First-principles data

Ga₃Ir₂RuSc₃ [P6̄2m, #189]; MS-B86bl (remark: doubtful); average DOS within approximately ±0.2 eV of the Fermi level 0.749 states/eV per atom
HfCoGa2 [Cmcm], -1% biaxial strain in the (100) plane; PBEsol; average DOS within approximately ±0.2 eV of the Fermi level 0.459 states/eV per atom; total energy per atom referenced to zero strain 2.175 meV atom⁻¹; average in-plane stress (σ_xx + σ_yy)/2 (tensile > 0) -2.380 GPa
Cu3Au-type Cu₃Pd, uniaxial [111] strain of -2%; PBEsol; average DOS within approximately ±0.2 eV of the Fermi level 0.359 states/eV per atom; ⟨v_F⟩ 7.034 10⁵ m/s; total energy per atom referenced to zero strain 3.517 meV atom⁻¹; uniaxial stress (+ tensile, − compressive) -4.600 GPa
AlF₂MoO [P4/mmm, #123], in the unit cell of MoInOF₂; PBEsol; average DOS within approximately ±0.2 eV of the Fermi level 0.603 states/eV per atom; electron spin polarization in an energy window around E_F -15.62 %
ordered LaCo₂In₀.₅Ga₁.₅ [P4̄m2, #115], uniaxial [001] strain of -0.5%; r2SCAN; average DOS within approximately ±0.2 eV of the Fermi level 0.609 states/eV per atom; total energy per atom referenced to zero strain 0.185 meV atom⁻¹; uniaxial stress (+ tensile, − compressive) -0.648 GPa
Fe₂MgMnN [P4/mmm, #123], -1% equibiaxial strain in (001); PBEsol; average DOS within approximately ±0.2 eV of the Fermi level 0.830 states/eV per atom; electron spin polarization in an energy window around E_F -15.94 %; highest spin magnetic moment among all atomic sites 1.551 μ_B; μ_orb of the most magnetic element 0.033 μ_B; total energy per atom referenced to zero strain 2.651 meV atom⁻¹; average in-plane stress (σ_xx + σ_yy)/2 (tensile > 0) -3.852 GPa
B11 AuTi [P4/nmm, #129], uniaxial [001] strain of +0.8%; r2SCAN-L; average DOS within approximately ±0.2 eV of the Fermi level 0.518 states/eV per atom; ⟨v_F⟩ 4.024 10⁵ m/s; total energy per atom referenced to zero strain 0.205 meV atom⁻¹; uniaxial stress (+ tensile, − compressive) 0.608 GPa
CoNiSi₂W₂ [R3̄m, #166]; LDA; average DOS within approximately ±0.2 eV of the Fermi level 0.741 states/eV per atom